Calculated properties

| Compound | System | Functional | Remark | Result |
|---|---|---|---|---|
| α-cristobalite SiO2(101) with 4.9 single silanols per nm² | reaction Sn-O-H* + AlMe3 → Sn-O-AlMe2* + CH4 (next cycle's ligand exchange; following O-H* + SnCl4 → O-SnCl3* + HCl and then O-SnCl3* + H2O → O-SnCl2(OH)* + HCl and then O-SnCl2(OH)* + H2O → O-SnCl(OH)2* + HCl and then O-SnCl(OH)2* + H2O → O-Sn(OH)3* + HCl; the grafted Sn is bonded to one O and one OH of the surface), 1.63 nm² cell | HSE06-D3(BJ)//r²SCAN+rVV10 | not checked against measurements; the starting surface has a lower form | reactant E$_{ad}$ (negative for exothermic adsorption) -1.35 eV; reaction energy with reactants and products at infinite separation -2.42 eV; E$_{rxn}$ at the preferred site among those considered (non-interacting reactants to non-interacting products) -2.53 eV; reaction energy from isolated reactants to adsorbed products (before desorption) -2.64 eV; desorption energy of the gas-phase product 0.22 eV |
| Ge(111), with one H on each top Ge atom | etch step Cl2(g) → Cl (on a further Ge) + Cl (on a further Ge), with the surface's Ge-Ge and Ge-Ge parted, and Ge-H formed (the first reaction of Cl2 near the Ge-Ge back bond of (*Ge)GeCl3; once the site has reacted with 2 HCl), 1.25 nm² cell | r²SCAN+rVV10 | not checked against measurements | initial-state adsorption energy E$_{ad}$ (negative for binding) -0.31 eV; energy of the product state with respect to the non-interacting reactants -0.81 eV |